{"compound": "LaCuTeS", "space_group": "P21/c", "system": "at 600 K", "method": "DFT-r2SCAN", "frequency below which heat is carried (50%) [cm-1]": 35, "frequency below which heat is carried (90%) [cm-1]": 98}
{"compound": "Mo2Se3S", "space_group": "P-6m2", "system": "at 300 K", "method": "r2SCAN+rVV10", "frequency below which heat is carried (50%) [cm-1]": 73, "frequency below which heat is carried (90%) [cm-1]": 136}
{"compound": "Cu2MgSnTe4", "space_group": "#82", "system": "temp. 300 K", "method": "r2SCAN+rVV10", "frequency below which heat is carried (50%) [cm-1]": 28, "frequency below which heat is carried (90%) [cm-1]": 62}
{"compound": "K2Na2CeO4", "space_group": "#12", "system": "temp. 300 K", "method": "DFT-r2SCAN", "frequency below which heat is carried (50%) [cm-1]": 50, "frequency below which heat is carried (90%) [cm-1]": 170}
{"compound": "Ca3As2P", "space_group": "#189", "system": "temp. 600 K", "method": "r2SCAN+rVV10", "frequency below which heat is carried (50%) [cm-1]": 58, "frequency below which heat is carried (90%) [cm-1]": 151}
{"compound": "NiSi(BO3)2", "space_group": "#148", "system": "temp. 600 K", "method": "r2SCAN+U", "frequency below which heat is carried (50%) [cm-1]": 133, "frequency below which heat is carried (90%) [cm-1]": 389}
{"compound": "chalcocyanite (CuSO4)", "system": "temp. 600 K", "method": "DFT-r2SCAN", "frequency below which heat is carried (50%) [cm-1]": 64, "frequency below which heat is carried (90%) [cm-1]": 291}
{"compound": "Ba2YInS5", "space_group": "#36", "system": "temp. 600 K", "method": "r2SCAN+rVV10", "frequency below which heat is carried (50%) [cm-1]": 41, "frequency below which heat is carried (90%) [cm-1]": 112}
{"compound": "CuGaSeS", "space_group": "I212121", "system": "at 600 K", "method": "DFT-r2SCAN", "frequency below which heat is carried (50%) [cm-1]": 35, "frequency below which heat is carried (90%) [cm-1]": 65}
{"compound": "monazite-type YPO4", "system": "temp. 600 K", "method": "DFT-r2SCAN", "frequency below which heat is carried (50%) [cm-1]": 80, "frequency below which heat is carried (90%) [cm-1]": 495}
{"compound": "ZnTiF6", "space_group": "R-3", "system": "at 300 K", "method": "DFT-r2SCAN", "frequency below which heat is carried (50%) [cm-1]": 65, "frequency below which heat is carried (90%) [cm-1]": 264}
{"compound": "La3CdAlS7", "space_group": "#173", "system": "temp. 300 K", "method": "DFT-r2SCAN", "frequency below which heat is carried (50%) [cm-1]": 34, "frequency below which heat is carried (90%) [cm-1]": 78}